Simulation summary

Calculations on oxygen adsorbed on Y(0001) with the mean of r²SCAN and BEEF-vdW (remark: may be unconverged) yield a change in work function at a coverage of 1/4 monolayer of 0.17 eV.

Calculations on a Σ = 13 (510) copper grain boundary with C inserted into interstice 2 with r²SCAN (VASP, on a learned potential's structure, mesh ang: 45) yield a per-defect segregation energy of -0.77 eV.

With r²SCAN (our DFT code, on VASP's structure), we obtain for the Ga-for-Ge substitution at plane 2, site 3 (2 Ge + 2 Si coordination) in a-Ti0.33(Si,Ge)0.67-on-Si0.5Ge0.5 contact sample 2 an E_seg relative to the bulk of -0.05 eV and a change in n-type Schottky barrier height of 0.229 eV.

Calculations on oxygen on a monolayer of Co on Cu(111) at -0.4% strain with r²SCAN (our DFT code, four layers) yield an adsorption energy of oxygen at a coverage of 1/4 ML of -3.17 eV.